Simulation summary

crystal	space group	system	theory	remark	result
Y3PSe2	-	slab cut parallel to the (10-10) plane, about 14 Å thick ({211} on the underlying cubic axes)	r2SCAN	-	density of states N(E) averaged over approximately EF ± 0.2 eV 0.392 states/eV per atom
ScTiN	Pnma	(100) slab, 8.0 Å film	PBEsol	doubtful: the cells may differ in a second way, such as a distortion that only some of them made, so their differences needn't come from the stated change	workfunction 3.3 eV
α-CuInSe2	-	sulfur-for-selenium substitution, 1 in 16	r2SCAN	-	substitution energy E_sub -0.2 eV
Ta3Nb13	Amm2	neutral niobium-on-tantalum antisite (next to 6 Nb and 2 Ta), 32-atom cell, Ta-rich	HSE06	doubtful: it includes the strain energy of another functional's geometry	defect formation enthalpy ΔHf 0.0 eV
Hf2FePtSb2	I-42d	(110) slab, 10.9 Å film	HSE06	-	theoretical minimum vertical band gap 0.537 eV
RuPtNi2	P4/mmm	(110) slab, 7.4 Å film	PBEsol	-	density of states N(E) averaged over approximately EF ± 0.2 eV 1.512 states/eV per atom
AgP2BiSe6	R-3	two-dimensional structure, 2 layers	r²SCAN+D3(BJ)	-	energy of cleavage 0.3 J/m²
RhPt2B	Pmmn	(100) slab, 8.3 Å film	r²SCAN+SOC	doubtful: the cells may differ in a second way, such as a distortion that only some of them made, so their differences needn't come from the stated change	density of states N(E) averaged over approximately EF ± 0.2 eV 0.738 states/eV per atom